{"formula": "Cs3RbMn2Cl8", "sg": "P-3m1", "xc": "r2SCAN+U+rVV10", "total magnetic moment per atom [μB/atom]": 0.00}
{"formula": "Pt6Ti5Mg", "sg": "#71", "xc": "r2SCAN", "total magnetic moment per atom [μB/atom]": 0.00}
{"formula": "VCdTlBr6", "sg": "#5", "xc": "r2SCAN+U+rVV10", "total magnetic moment per atom [μB/atom]": 0.00}
{"formula": "Ir2CoCr", "sg": "#25", "xc": "r2SCAN", "total magnetic moment per atom [μB/atom]": 0.08}
{"formula": "Cu2NiO4", "sg": "C2/c", "xc": "r2SCAN+U", "total magnetic moment per atom [μB/atom]": 0.00}
{"formula": "RbNaVI6", "sg": "P312", "xc": "r2SCAN+U+rVV10", "total magnetic moment per atom [μB/atom]": 0.00}
{"formula": "LiMnPO4 (lithium manganese phosphate)", "sg": "#63", "xc": "r2SCAN+U", "total magnetic moment per atom [μB/atom]": 0.00}
{"formula": "Au2ThGd", "sg": "#31", "xc": "r2SCAN", "total magnetic moment per atom [μB/atom]": 0.00}